First-principles data

formula & case & method & remark & log10 of the rate constant of the forward reaction in s⁻¹ (250 °C) \\
\hline
amorphous InGaZnO4 with 6.9 OH per nm² & reaction C4H9S* → C4H8 + S* + H* at a full inhibitor layer of butanethiol (bound by BuSH + OH* → C4H9S* + H2O; 5.2 per nm²), 1.16 nm² cell & transition-state theory on rev-vdW-DF2//r²SCAN+rVV10 & r2SCAN+rVV10 missed its lab check on layers' densities and losses; one patch of a glass that a learned potential made; other bonds change too; the slab has a lower form; with estimated vibrations & -3.9 \\
amorphous HfO2 with 6.7 OH per nm² & reaction C4H10O3P* + H* → C4H10 + HO3P* at a full inhibitor layer of butylphosphonic acid (bound by BuPO3H2 + OH* → PC4H10O3* + H2O; 3.3 per nm²), 1.19 nm² cell & transition-state theory on ωB97M-V//r²SCAN+rVV10 & r2SCAN+rVV10 missed its lab check on layers' densities and losses; one patch of a glass that a learned potential made; other bonds change too; with estimated vibrations & -23.3 \\
clean TiN(100) surface & reaction C2H3O2* → C2H3O* + O* at a full inhibitor layer of acetic acid (bound by AcOH → C2H3O2* + ½ H2; 5.6 per nm²), 1.78 nm² supercell & transition-state theory on optB88-vdW//r²SCAN+rVV10 & r2SCAN+rVV10 missed its lab check on layers' densities and losses & -7.6 \\
amorphous Al$_2$O$_3$ with 7.2 OH per 100 Å² of surface & reaction C4H10O3P* + H* → C4H10 + HO3P* at a full inhibitor layer of butylphosphonic acid (bound by BuPO3H2 + OH* → PC4H10O3* + H2O; 5.4 per nm²), 1.11 nm² supercell & transition-state theory on HSE06-D3(BJ)//r²SCAN+rVV10 & r2SCAN+rVV10 missed its lab check on layers' densities and losses; a higher saddle may lie on the way; one patch of a glass that a learned potential made; other bonds change too; the slab has a lower form; with estimated vibrations & -20.5 \\
a-Si$_3$N$_4$ with 4.3 NH$_2$/nm² and 4.3 NH/nm² & reaction C3H7Cl2Si* + H* → C3H8 + Cl2Si* at a full inhibitor layer of trichloro(propyl)silane (bound by Si(nPr)Cl3 + H* → SiC3H7Cl2* + HCl; 2.6 per nm²), 1.16 nm² supercell & transition-state theory on HSE06-D3(BJ)//r²SCAN+rVV10 & r2SCAN+rVV10 missed its lab check on layers' densities and losses; its edge-sharing tetrahedra may be unusually reactive; one patch of a glass that a learned potential made; the slab has a lower form; with estimated vibrations & -18.0 \\
amorphous MoO3 with 4.1 OH per nm² (a model of molybdenum's native oxide) & reaction C2H5O* → C2H4 + OH* at a full inhibitor layer of ethanol (bound by EtOH + OH* → C2H5O* + H2O; 3.4 per nm²), 1.46 nm² cell & transition-state theory on HSE06-D3(BJ)//r²SCAN+rVV10 & r2SCAN+rVV10 missed its lab check on layers' densities and losses; from a constrained structure, not a true saddle; one patch of a glass that a learned potential made; with estimated vibrations & -2.1 \\
amorphous SiO$_2$ with 4.1 OH per 100 Å² of surface & reaction C4H11O2Si* + H* → C4H10 + H2O2Si* at a full inhibitor layer of butyltrihydroxysilane (bound by Si(nBu)(OH)3 + H* → SiC4H11O2* + H2O; 2.8 per nm²), 1.45 nm² supercell & transition-state theory on optB88-vdW//r²SCAN+rVV10 & r2SCAN+rVV10 missed its lab check on layers' densities and losses; a higher saddle may lie on the way; one patch of a glass that a learned potential made; the slab has a lower form; with estimated vibrations & -11.7 \\
bare Ru(0001) & reaction C2H5O* → C2H5* + O* at a full inhibitor layer of ethanol (bound by EtOH → C2H5O* + ½ H2; 5.7 per nm²), 1.57 nm² cell & transition-state theory on optB88-vdW//r²SCAN+rVV10 & r2SCAN+rVV10 missed its lab check on layers' densities and losses; the reference surface relaxed to a lower form; with estimated vibrations & 0.1 \\